NbRuPtCu (P4mm) was studied in DFT (LDA), where its mean density of states in a window of roughly ±0.2 eV centred on EF equals 0.341 states/eV per atom and its Fermi velocity averaged over the Fermi surface equals 3.453 10⁵ m/s.
Within PW91, face-centered tetragonal In (4 GPa) is found to have a mean density of states in a window of roughly ±0.2 eV centred on EF of 0.426 states/eV per atom and a Fermi velocity averaged over the Fermi surface of 16.23 10⁵ m/s.
Within DFT-PBEsol, ZrTa2C3 (P-3m1) is found to have a mean density of states in a window of roughly ±0.2 eV centred on EF of 0.287 states/eV per atom, a direction-averaged ωp of 6.271 eV, a basal-plane Drude plasma energy ħω_p of 6.226 eV, a c-axis Drude plasma frequency of 6.361 eV, a direction-averaged resistivity scaling figure of merit (ρ0λ) of 9.991 10⁻¹⁶ Ω m² and a ρ0λ within the basal plane of 10.10 10⁻¹⁶ Ω m².
Within DFT-r2SCAN, YAuSn (P63mc) (on the lattice of YAuGe) is found to have a mean density of states in a window of roughly ±0.2 eV centred on EF of 0.124 states/eV per atom.
Within DFT-PBE, LaLiGe (P6_3mc) (remark: doubtful) is found to have a mean density of states in a window of roughly ±0.2 eV centred on EF of 0.124 states/eV per atom.
Within DFT-PBE, CsCl-type PdCu (under uniaxial strain of +2% in the [110] direction) (remark: doubtful) is found to have a mean density of states in a window of roughly ±0.2 eV centred on EF of 0.626 states/eV per atom.
SrSi2 (R-3m) was studied in DFT-PBEsol, where its mean density of states in a window of roughly ±0.2 eV centred on EF equals 0.227 states/eV per atom, its Fermi velocity averaged over the Fermi surface equals 4.444 10⁵ m/s, its G_VRH equals 43.01 GPa, its aggregate Young's modulus Y (VRH) equals 104.2 GPa, its stiffness matrix element C11 equals 119.4 GPa and its stiffness matrix element C12 equals 38.15 GPa.
LaAu2B2 (I4/mmm) was studied in r2SCAN+rVV10, where its mean density of states in a window of roughly ±0.2 eV centred on EF equals 0.296 states/eV per atom, its direction-averaged ωp equals 4.844 eV, its basal-plane Drude plasma energy ħω_p equals 4.645 eV, its c-axis Drude plasma frequency equals 5.219 eV, its direction-averaged resistivity scaling figure of merit (ρ0λ) equals 15.03 10⁻¹⁶ Ω m² and its ρ0λ within the basal plane equals 16.48 10⁻¹⁶ Ω m².
Within DFT (LDA), LaAuGe (P6_3mc) (1 GPa) (remark: doubtful) is found to have a mean density of states in a window of roughly ±0.2 eV centred on EF of 0.285 states/eV per atom.
Within LDA (VWN), ordered Hf0.5Zr0.5C (P-6m2) is found to have a mean density of states in a window of roughly ±0.2 eV centred on EF of 0.098 states/eV per atom.
Within LAK, NbSiC2 (P63mc) is found to have a mean density of states in a window of roughly ±0.2 eV centred on EF of 0.415 states/eV per atom.
Within DFT-PBEsol, B2 RhAl (Pm-3m) (at 3 GPa) is found to have a mean density of states in a window of roughly ±0.2 eV centred on EF of 0.268 states/eV per atom, a Fermi velocity averaged over the Fermi surface of 5.168 10⁵ m/s, a G_VRH of 105.7 GPa, an aggregate Young's modulus Y (VRH) of 274.4 GPa, a stiffness matrix element C11 of 334.5 GPa and a stiffness matrix element C12 of 173.1 GPa.